At the ωB97X-D3(BJ) level, the reactant complex of the gas-phase ligand exchange Sb(N(CH3)2)3 + AlH3 → SbH(N(CH3)2)2 + AlH2(N(CH3)2) (singlet) shows an entropy change from the isolated reactants at 298 K and 1 bar of -167.5 J/(mol K) and a q_Hirshfeld (first reactant fragment) of 0.31 e. According to ωB97X-D3(BJ), the reactant complex of the gas-phase abstraction Co(acac)2 + CH3 → Co(CH3C(O)CHC(CH2)O)(acac) + CH4 (quintet; acac: acetylacetonate) has an entropy change from the isolated reactants at 298 K and 1 bar of -82.1 J/(mol K), a q_Hirshfeld (first reactant fragment) of 0.00 e and a net spin population on the first reactant fragment of 3.04. At the ωB97X-D3(BJ) level, the reactant adduct in the vapor-phase protolysis step Hf(OH)I3 + H2O → Hf(OH)2I2 + HI (spin-zero state) shows an entropy change from the isolated reactants at 298 K and 1 bar of -133.2 J/(mol K) and a q_Hirshfeld (first reactant fragment) of -0.19 e. According to ωB97X-D3(BJ), the reactant complex of the gas-phase protolysis Ti(N(CH3)2)2Cl2 + HCOOH → Ti(N(CH3)2)(HCOO)Cl2 + HN(CH3)2 (singlet) has an entropy change from the isolated reactants at 298 K and 1 bar of -171.3 J/(mol K), an internuclear distance R(Cl–H) of the additional bond between the two reactant fragments of 2.10 angstrom, a Mayer bond order (MBO) of the additional Cl–H bond linking the reactants of 0.15 and a q_Hirshfeld (first reactant fragment) of -0.09 e. According to ωB97X-D3(BJ), the gas-phase WH2Cl3···BH3 adduct formed prior to ligand exchange to WH3Cl2 and BH2Cl (2S+1 = 2) (remark: a structure keeps a stray imaginary mode) has an entropy change from the isolated reactants at 298 K and 1 bar of -170.6 J/(mol K). According to ωB97X-D3(BJ), the reactant adduct in the vapor-phase protolysis step ZrCl4 + CH3SH → Zr(CH3S)Cl3 + HCl (spin-zero state) has an entropy change from the isolated reactants at 298 K and 1 bar of -143.8 J/(mol K) and a q_Hirshfeld (first reactant fragment) of -0.24 e. According to ωB97X-D3(BJ), the reactant complex (RC) for WBr5 + HN(CH3)2 → W(N(CH3)2)Br4 + HBr (protolysis, gas phase) (2S+1 = 2) has an entropy change from the isolated reactants at 298 K and 1 bar of -189.8 J/(mol K), a q_Hirshfeld (first reactant fragment) of -0.21 e and a net spin population on the first reactant fragment of 1.00. At the ωB97X-D3(BJ) level, the gas-phase InCl3···Ga(CH3)3 adduct formed prior to ligand exchange to In(CH3)Cl2 and Ga(CH3)2Cl (spin-zero state) shows an entropy change from the isolated reactants at 298 K and 1 bar of -135.5 J/(mol K) and a q_Hirshfeld (first reactant fragment) of -0.24 e. At the ωB97X-D3(BJ) level, the reactant adduct in the vapor-phase protolysis step RhF6 + HCOOH → Rh(HCOO)F5 + HF (2S + 1 = 4) shows an entropy change from the isolated reactants at 298 K and 1 bar of -124.9 J/(mol K), a q_Hirshfeld (first reactant fragment) of -0.39 e and a net spin population on the first reactant fragment of 2.07. At the ωB97X-D3(BJ) level, the reactant complex of the gas-phase abstraction Rh(Me-amd)(CO)2 + Cl → Rh(CH3NC(CH3)NCH2)(CO)2 + HCl (doublet; Me-amd: N,N'-dimethylacetamidinate) shows an entropy change from the isolated reactants at 298 K and 1 bar of -129.0 J/(mol K), an internuclear distance R(Rh–Cl) of the additional bond between the two reactant fragments of 2.46 angstrom, a Mayer bond order (MBO) of the additional Rh–Cl bond linking the reactants of 0.85, a q_Hirshfeld (first reactant fragment) of 0.40 e and a net spin population on the first reactant fragment of 0.78. At the ωB97X-D3(BJ) level, the reactant complex of the gas-phase abstraction SnCl4 + SiCl3 → SnCl3 + SiCl4 (doublet) shows an entropy change from the isolated reactants at 298 K and 1 bar of -155.2 J/(mol K), an internuclear distance R(Sn–Si) of the additional bond between the two reactant fragments of 3.36 angstrom, a Mayer bond order (MBO) of the additional Sn–Si bond linking the reactants of 0.16, a q_Hirshfeld (first reactant fragment) of 0.00 e and a net spin population on the first reactant fragment of 0.19. At the ωB97X-D3(BJ) level, the reactant complex of the gas-phase protolysis MoCl2F2 + HF → MoClF3 + HCl (triplet) shows an entropy change from the isolated reactants at 298 K and 1 bar of -127.5 J/(mol K), a q_Hirshfeld (first reactant fragment) of -0.13 e and a net spin population on the first reactant fragment of 1.99.